Simulation summary

* gaseous RuCpEt(CO), name: carbonyl(cyclopentadienyl)(ethyl)ruthenium: G0W0@ωB97X-D3(BJ)//ωB97X-D3(BJ) (remark: not checked against measurements) binding energy of occupied level 19, counted from the highest, with levels of like energy grouped 19.9 eV, binding energy of occupied level 20, counted from the highest, with levels of like energy grouped 22.8 eV, binding energy of occupied level 21, counted from the highest, with levels of like energy grouped 24.2 eV, binding energy of occupied level 22, counted from the highest, with levels of like energy grouped 27.1 eV, binding energy of occupied level 23, counted from the highest, with levels of like energy grouped 33.4 eV
* molybdenite (molybdenum disulfide) (P6_3/mmc, hexagonal), C_S-Cl_S complex, 2H structure, lattice parameters fixed at measured values, net charge -1: DFT-r2SCAN average Bader charge of 3 Mo atoms 1.8 Å from the defect center 1.33 e, QTAIM charge of a single S atom 3.3 Å away from the defect centre -0.66 e, average Bader charge of 5 S atoms 3.4 Å from the defect center -0.66 e, average Bader charge of 6 S atoms 3.7 Å from the defect center -0.64 e